Calculated properties

According to r2SCAN+rVV10, La2Ni2O5 (space group P42/m) (remark: doubtful) has a reciprocal of the direction-averaged inverse hole effective mass of 7.481 m_e. According to PBEsol, Cd substituting for In in Mg2La3In (space group C2/m) (1 in 4) has a substitution energy of 0.5 eV.